Calculations on B substituting for C, plus added H, near the SiO$_{2}$/4H-SiC(11$\bar{2}$0) interface (2.2 Å into the 4H-SiC from interface 1) with HSE06 (remark: one site in one model; not checked against measurements) yield a ΔE$_{rxn}$ of passivation by atom exchange with molecular H$_{2}$ (< 0 if exothermic, mid-gap Fermi level in 4H-SiC) of -0.31 eV.

Calculations on W_Zn + H near the interface of amorphous Al$_{2}$O$_{3}$ on amorphous InGaZn$_{4}$O$_{7}$ (2.7 angstroms inside the InGaZn$_{4}$O$_{7}$ (amorphous) from interface 1) with HISS (remark: one site in one model; includes a wider rearrangement of the stack; an unsure charge correction; not checked against measurements) yield a passivation reaction energy referenced to H$_{2}$ molecules, with the Fermi level at mid-gap of amorphous InGaZn$_{4}$O$_{7}$ (negative = exothermic) of -1.75 eV.

Calculations on an O dangling bond (backed by one Al and one H) with added H near the interface of amorphous Al2O3 on monolayer WSe2 (0.8 angstroms inside the Al$_{2}$O$_{3}$ (amorphous) from interface 2) with HISS (remark: one site in one model; a lower structure may be missing; not checked against measurements) yield a passivation reaction energy (negative if exothermic) exchanging atoms with H$_{2}$ molecules at a Fermi level at mid-gap of monolayer WSe$_{2}$ of -1.02 eV.

With HISS, we obtain for defect complex of an oxygen vacancy and an added hydrogen atom near the a-HfO$_{2}$/a-InGaZnO$_{4}$ heterointerface (6.3 angstroms inside the InGaZnO$_{4}$ (amorphous) from interface 1) (remark: one site in one model; a nearby site is lower; a lower state of another sort isn't counted; a lower structure may be missing; the passivant doesn't stay bonded at the defect; includes a wider rearrangement of the stack; its depth differs with its charge; not checked against measurements) a passivation reaction energy referenced to H$_{2}$ molecules, with the Fermi level at mid-gap of amorphous InGaZnO$_{4}$ (negative = exothermic) of -2.05 eV.

Calculations on an O vacancy with added H near the interface of HfO2/SiO2 on Si(001) (model 2) (1.0 Å into the amorphous SiO2 from interface 1, the upper (001) face of Si against SiO2) with HSE06 (remark: one site in one model; not checked against measurements) yield a ΔE$_{rxn}$ for passivation (ref. molecular H$_{2}$, E$_{F}$ at Si midgap, neg. = exothermic) of 0.11 eV.